Computed values

B1 RbF by r²SCAN → magnetic moment 0.0 μB/atom
Cu2Al2W3MoO16 [P1, no. 1] by HSE06 → magnetic moment 0.0 μB/atom
Re4TcC3 [P6_3/mmc, no. 194] by r²SCAN → magnetic moment 0.0 μB/atom
FeNi2Si3 [P-3m1, no. 164] by r²SCAN → atomic volume 11 Å³/atom
V4Si4SbAs3 [P4mm] by revTPSS → atomic volume 15 Å³/atom
NaNdMnWO6 [Pc] by HSE06 → mass per unit volume 6.80 g/cm³, energy above the convex hull of competing phases 37 meV/atom
K2Ba2MgHf2O5F6 [P4/nmm, no. 129] by HSE06 → computed smallest direct band-gap energy Eg,dir 5.67 eV
Pa2CuAu3 [Pmm2, no. 25] by r²SCAN → mass per unit volume 15.10 g/cm³, energy above the convex hull of competing phases 218 meV/atom, cohesion energy 4.74 eV atom⁻¹, DOS at EF 0.95 per eV per atom
Ni5Si8 [Pm-3m] by a learned potential, on a structure that the potential relaxed and DFT didn't → volume after relaxation with a machine-learning interatomic potential instead of DFT 12.52 Å³/atom, formation energy from a machine-learning potential on its own relaxed structure without DFT relaxation -0.242 eV atom⁻¹, MLP-predicted formation energy with respect to competing phases for a structure relaxed by the MLP only, without DFT 126 meV/atom
monoclinic LaTaO4 [P21/c] by HSE06 → computed VBM–CBM gap 5.4 eV
Co5Ni3B4 [Amm2, no. 38], isolated Cu solute atom by r²SCAN → dilute heat of solution of Cu 0.37 eV, Cu dissolution enthalpy under solute-saturated conditions 0.37 eV, Cu impurity relaxation volume Ω_rel 0.9 Å3, enthalpy of solution at saturation relative to that from the pure element 0.00 eV
Cu2C3Se2 [P21/m] by r²SCAN → enthalpy of formation 0.0 eV atom⁻¹